First-principles data

Calculations on an O atom (bonded to 3 In and 1 Ga; to 2 In and 1 Ga without the defect; 3.89 Å from the defect) at an O vacancy (charge +2; the missing O was bonded to 3 In and 1 Zn; nearest metals In at 2.3 Å, In at 2.3 Å, Zn at 2.5 Å, In at 2.5 Å and Ga at 3.4 Å) in amorphous In-Ga-Zn oxide (In:Ga:Zn = 3:2:1) with r2SCAN (remark: such values missed their lab check; a learned potential made the glass; includes a lasting rearrangement of the glass) yield a ¹⁷O quadrupole coupling C_Q (eQV_zz/h) of 2.99 MHz and an EFG asymmetry parameter η of 0.30.
With HSE06, we obtain for the tetragonal P42/nmc phase of HfO2 with Mg on 3.12% of the cation sublattice, 1.56% of O sites vacant for charge compensation and a further 1.56% vacant without compensation (fully relaxed, single Hf31MgO62 SQS) (remark: not checked against measurements; the tetragonal cell is distorted, and is tetragonal only on average) a theoretical Eg (counting any defect levels) of 2.49 eV.
Calculations on beryllium and zirconium co-doped AlN, hexagonal BN-like polymorph with planarity enforced, 16.7% and 16.7% of cation sites respectively (fully relaxed, single Al32Be8Zr8N48 SQS) with r²SCAN+rVV10 yield a cell volume divided by the number of cation sites of 20.63 Å^3 and a lattice parameter ratio c/a of 1.314.
Calculations on CO adsorbed on Si(111), with one OH on each top Si atom (coverage 0.87 per nm², intact) with r²SCAN+rVV10 (remark: an idealized termination) yield a surface deformation energy of 0.02 eV, an E_def(adsorbate) of 0.00 eV, an adsorbate-surface interaction energy relative to the deformed fragments of -0.25 eV, a nonlocal correlation contribution to the adsorption energy (dispersion) of -0.08 eV, a ΔZPE_ads of 0.03 eV and a highest normal-mode wavenumber of the adsorbate in the harmonic approximation of 2204 cm⁻¹.